Calculated properties

When an m-ZrO2 (111) slab in vacuum (P21/c, 3 cation layers) (equilibrium in-plane lattice, per-area values based on the as-cut area, adsorbate-free) is calculated with HSE06 on r2SCAN+rVV10 geometries (remark: this method missed its lab check; the k-mesh can miss a band edge), the ionization energy (IE) from the bulk VBM to the mean vacuum level of the two faces is 7.93 eV.
When a free-standing (101) film of 8 cation layers cut from polar orthorhombic (Pca21) HfO2 (polar axis c, with 1 × (O replaced by NH) on each face per 36 Å² cell) is calculated with HSE06 on r2SCAN+rVV10 geometries (remark: this method missed its lab check; it may have no barrier to the lower form; sensitive to the arrangement of H; only metastable; the k-mesh can miss a band edge), the ionisation energy from the bulk band edge (polarisation's positive face) is 5.97 eV and the ionization energy from the bulk VBM at the negative polar surface is 7.92 eV.
When a Pca2_1 Hf0.5Zr0.5O2 (110) slab in vacuum (8 cation layers) (2 H2O adsorbed for every 37 Å² of each face, alternately stacked Hf and Zr planes, polar direction parallel to c) is calculated with one-shot HSE06 on r2SCAN+rVV10 orbitals and geometries (remark: this method missed its lab check; sensitive to the arrangement of H; the k-mesh can miss a band edge), the E_vac − E_VBM(bulk) on the side with the higher vacuum level is 7.56 eV and the ionisation potential from the bulk valence band maximum at the lower-vacuum-level face is 7.44 eV.